With RPBE, we obtain for the (0001) surface of Li3Ba4SiP2 (R3m) (remark: on the first side of (0001), nearest to Si) a transition-state energy for splitting N2 in RPBE of 0.86 eV and an energy of N2's fragments side by side in RPBE of -1.40 eV.